{"formula": "CdI2-type HfS₂", "case": "+3.38% shear strain between [1-100] and [0001]", "xc": "LDA", "remark": "doubtful", "electron band mass [m_0]": 0.51}
{"formula": "monoclinic GeSi₂O₆", "sg": "C2", "case": "+0.8% biaxial strain in the (100) plane", "xc": "GGA-PBE", "electron band mass [m_0]": 0.66}
{"formula": "cubic Sc₂CdO₄", "sg": "Fd-3m", "xc": "SCAN", "electron band mass [m_0]": 0.37}
{"formula": "hexagonal MoSSe", "sg": "P6₃mc", "case": "-0.8% uniaxial strain along [1-100]", "xc": "LDA", "remark": "doubtful", "electron band mass [m_0]": 0.50}
{"formula": "monoclinic ScLaO₃", "sg": "P2₁/m", "xc": "GGA-PBE", "electron band mass [m_0]": 0.73}
{"formula": "W4Se3Te5", "sg": "P3m1", "case": "-0.8% biaxial strain in the (0001) plane", "xc": "GGA-PBE", "electron band mass [m_0]": 0.47}
{"formula": "PbSi4C5", "sg": "R3m", "case": "+1.2% biaxial strain in the (0001) plane", "xc": "GGA-PBE", "remark": "doubtful: the gap is so narrow that the bands may be inverted", "electron band mass [m_0]": 0.31}
{"formula": "orthorhombic TiHfO₄", "sg": "Pnc2", "xc": "GGA-PBEsol", "remark": "doubtful", "electron band mass [m_0]": 2.37}
{"formula": "orthorhombic AlB₇P₈", "sg": "Fmm2", "xc": "r2SCAN+rVV10", "electron band mass [m_0]": 0.30}
{"formula": "monoclinic PdSeO₄", "sg": "C2/c", "case": "+3.6% shear strain between [100] and [010]", "xc": "GGA-PBE", "electron band mass [m_0]": 2.63}
{"formula": "rhombohedral InScO₃", "sg": "R3c", "case": "at 3 GPa", "xc": "GGA-PBEsol", "electron band mass [m_0]": 0.39}
{"formula": "trigonal Sc₂Ge₂Te₅", "sg": "P-3m1", "xc": "GLLB-SC", "remark": "doubtful", "electron band mass [m_0]": 0.49}